Formula  Symmetry  Case  Functional  Remark  Result
intermetallic AuIn(001)  Cmcm, orthorhombic  slab thickness = 12.8 Å  DFT (r2SCAN)  -  average nearest-neighbour interatomic distance 2.807 Å; separation of the film's two opposite outermost atomic planes 10.76 Å; minimum atomic pair distance r$_{min}$ 2.778 Å
zirconium tantalum niobium nitride (ZrTa$_2$NbN$_4$)  P$\bar{6}$m2, hexagonal  -  hybrid DFT (HSE06)  -  electronic density of states near the Fermi level (within about 0.4 eV) 0.191 states/eV per atom
Fe2Co3Ni3  P-4m2  Mo substituting for Fe (next to 8 Co and 4 Ni), 1 in 8  DFT (PBEsol)  -  electronic density of states near the Fermi level (within about 0.4 eV) 0.923 states/eV per atom; spin polarization around the Fermi energy -31.26 %; total spin moment per cell 41.16 μ_B; maximum local spin moment 2.719 μ_B
CrHfS$_2$Te$_2$  P2/m, monoclinic  isolated sheet, 2-layer stack  rev-vdW-DF2  -  electronic density of states near the Fermi level (within about 0.2 eV) 0.400 states/eV per atom; spin polarization around the Fermi energy 53.43 %; maximum local spin moment 2.579 μ_B
intermetallic Y$_2$RuIn$_3$  P6$_3$/mmc, hexagonal  -  hybrid DFT (HSE06)  doubtful: it includes the strain energy of another functional's geometry  ΔH$_f$ -0.52 eV per atom
intermetallic Pd$_2$Ni$_2$AgIn$_5$(11$\bar{2}$0)  P3m1, trigonal  slab thickness = 8.8 Å  hybrid DFT (HSE06)  -  electronic density of states near the Fermi level (within about 0.2 eV) 0.426 states/eV per atom
rubidium sodium arsenide (Rb$_2$NaAs)  P6$_3$/mmc, hexagonal  -  DFT (r2SCAN)  -  V/N 35.9 A^3/atom
LuAu3  Pmmn  (100) surface, 9.8 Å film  BEEF-vdW  -  theoretical band gap 0.00 eV
BaYb2NiO5  -  (100) film, about 7 Å thick, with Mn for the outermost Ni  DFT (PBEsol)  doubtful  net magnetic moment μ 0.39 μ_B/atom
AsIn$_4$N$_2$P  P3m1, trigonal  neutral N monovacancy (V$_{\mathrm{N}}$) (site 2 of 2), calculated in a cell of 32 atoms  DFT-LDA  -  electronic density of states near the Fermi level (within about 0.4 eV) 0.163 states/eV per atom
AlCNZr$_3$  P$\bar{3}$m1, trigonal  Ta replacing Zr (Ta$_{\mathrm{Zr}}$) (next to 3 C), substitution level 1/18  optB88-vdW  doubtful: it includes the strain energy of another functional's geometry  ΔE$_{sub}$ 0.13 eV
hcp Ag  P63/mmc  Ta substituting for Ag, 1 in 36  DFT (PBEsol)  -  electronic density of states near the Fermi level (within about 0.4 eV) 0.367 states/eV per atom
ClHYZr(11$\bar{2}$0)  R3m, rhombohedral  slab thickness = 5.3 Å  DFT (PBEsol)  -  separation of the film's two opposite outermost atomic planes 3.981 Å; minimum atomic pair distance r$_{min}$ 2.025 Å
vanadium indium aluminum oxide (VIn$_2$AlO$_6$)  R3, rhombohedral  neutral In monovacancy (v$_{\mathrm{In}}$) (site 2 of 2), calculated in a cell of 40 atoms  r2SCAN+rVV10  doubtful  theoretical largest eigenvalue gap in the neighborhood of the Fermi level 1.536 eV
BiCa$_4$N$_2$SbZn$_2$  I4/mmm, tetragonal  -  TM  -  ΔH$_f$ -0.72 eV per atom
Ge$_2$NbO$_6$Y(010)  Amm2, orthorhombic  slab thickness = 6.2 Å  HISS  -  theoretical smallest direct gap 4.464 eV
RhPt2Sn4  R-3m  -  mBEEF  -  electronic density of states near the Fermi level (within about 0.2 eV) 0.337 states/eV per atom
BeCd$_2$SeTe$_2$(010)  Imm2, orthorhombic  slab thickness = 4.3 Å  HSEsol  -  theoretical band gap 2.41 eV
intermetallic Sr$_3$Ru$_4$Sn$_4$  I$\bar{4}$2m, tetragonal  neutral Sn monovacancy (V$_{\mathrm{Sn}}$), 33-atom host supercell, chemical potentials taken from the elemental phases  DFT (PBEsol)  -  formation energy 3.12 eV
GeSi$_{15}$  R3, rhombohedral  neutral Si monovacancy (V$_{\mathrm{Si}}$) (site 1 of 7), 32-atom cell, Si-rich growth conditions  DFT (PBEsol)  -  formation energy 1.64 eV
barium cobalt silver nitride (Ba$_2$CoAgN)  P4/mmm, tetragonal  Cl replacing N (Cl$_{\mathrm{N}}$), substitution level 1/6  DFT (PBEsol)  -  ΔE$_{sub}$ -0.37 eV
InClBr2  P1  -  HSE06+D3  -  lattice parameter a 6.627 Å; unit-cell edge length b 6.827 Å; lattice parameter c 6.705 Å; crystal density 4.125 g/cc; average nearest-neighbour interatomic distance 2.611 Å; average interlayer distance d 6.461 Å
Pt$_5$SSe$_4$Te$_5$  P3m1, trigonal  P replacing Se (P$_{\mathrm{Se}}$) (site 4 of 4), substitution level 1/12  r2SCAN+D3(BJ)  -  electronic density of states near the Fermi level (within about 0.4 eV) 0.335 states/eV per atom
pyrite-type plumbic oxide  -  Hf replacing Pb (Hf$_{\mathrm{Pb}}$), substitution level 1/8  SevenNet-l3i5 (machine-learned potential)  -  ΔE$_{sub}$ -7.54 eV
titanium niobium gallium boride (Ti$_4$Nb$_{12}$GaB$_{15}$)  Fmm2, orthorhombic  -  DFT (r2SCAN)  -  electronic density of states near the Fermi level (within about 0.4 eV) 0.287 states/eV per atom
AsIn$_2$Sb(100)  P4/nmm, tetragonal  slab thickness = 8.5 Å  DFT (PBEsol)  -  work function φ 4.52 eV
indium aluminum antimonide (In$_2$AlSb$_3$)  P1, triclinic  Se replacing Sb (Se$_{\mathrm{Sb}}$) (next to 3 Al, 1 In and 2 Sb), substitution level 1/18  DFT (r2SCAN)  doubtful: it includes the strain energy of another functional's geometry  ΔE$_{sub}$ -0.65 eV
intermetallic NbCo$_4$Al  F$\bar{4}$3m, cubic  Ge replacing Al (Ge$_{\mathrm{Al}}$), substitution level 1/4  hybrid DFT (HSE06)  -  electronic density of states near the Fermi level (within about 0.4 eV) 0.248 states/eV per atom; spin polarization around the Fermi energy -37.10 %; total spin moment per cell 23.59 μ_B; maximum local spin moment 1.987 μ_B
zirconium indium carbide (Zr$_2$InC)  R$\bar{3}$m, rhombohedral  -  DFT (PBEsol)  -  electronic density of states near the Fermi level (within about 0.4 eV) 0.365 states/eV per atom
Al$_3$As$_6$B$_2$In  P1, triclinic  Ga replacing B (Ga$_{\mathrm{B}}$) (site 1 of 2), substitution level 1/8  DFT (PBEsol)  -  ΔE$_{sub}$ -2.23 eV
MnO$_8$Sb$_2$Sn(010)  Cmmm, orthorhombic  slab thickness = 10.2 Å  DFT (r2SCAN)  not the ground state  E$_{surf}$ 0.69 J/m²
barium bismuth oxide (BaBi$_2$O$_4$)  C2/m, monoclinic  -  PBEsol+D3  -  hole effective mass m$_h$* harmonically averaged over directions 1.472 mₑ